Within GGA-PBE, the (001) surface of IrO2 (P42/mnm) (6.3 Å film) (remark: doubtful: it includes the strain energy of another functional's geometry) is found to have a surface energy per unit area of 2.3 J m-2.
Within PET-MAD-S 1.6 (machine-learned potential), fluorite CdF2(111) (Fm-3m, cubic) (d_slab = 15.8 Å) is found to have a surface energy per unit area of 0.5 J m-2.
Within LDA, Ge2 Se1 Sn1 Te2(11-20) (P3m1, trigonal) (d_slab = 4.2 Å) is found to have a surface energy per unit area of 0.4 J m-2.
The (10-10) surface of ZnTe (P6422) (6.2 Å film) was studied in MACE-MPA-0 (machine-learned potential), where its surface energy per unit area equals 0.2 J m-2. When ZnTe (F-43m) is measured, the surface energy is 0.56 J/m² ((110) face, fracture energy, fracture experiments).
Within GGA-PBE, the (11-20) surface of PbSnTe3 (R3m) (6.5 Å film) is found to have a surface energy per unit area of 0.2 J m-2.
Mo2 Si10 W3(010) (Fmmm, orthorhombic) (d_slab = 7.9 Å) was studied in GGA-PBE, where its surface energy per unit area equals 2.4 J m-2.
The (100) surface of PtNiGe (Pmmn) (4.2 Å film) was studied in r²SCAN, where its surface energy per unit area equals 1.4 J m-2.
Bi1 Na1 S1 Se1(11-20) (R3m, rhombohedral) (d_slab = 8.2 Å) was studied in PBE+D3(BJ) (remark: doubtful: it includes the strain energy of another functional's geometry), where its surface energy per unit area equals 0.6 J m-2.
B1 HfC(110) (d_slab = 8.1 Å) was studied in GGA-PBEsol, where its surface energy per unit area equals 3.9 J m-2. When HfC (phase not stated) is measured, the mean surface energy is 2.13 J/m² (1723 K, multiphase equilibrium).
Within MEAM (force field), Co1 Pd1(11-20) (R-3m, rhombohedral) (d_slab = 6.6 Å) is found to have a surface energy per unit area of 2.0 J m-2.
As2 Cu1 Sn1(110) (I-42d, tetragonal) (d_slab = 6.2 Å) was studied in GGA-PBE, where its surface energy per unit area equals 0.5 J m-2.
Pd1 Pt4(100) (C2/m, monoclinic) (d_slab = 12.0 Å) was studied in r²SCAN (remark: doubtful: it includes the strain energy of another functional's geometry), where its surface energy per unit area equals 2.0 J m-2.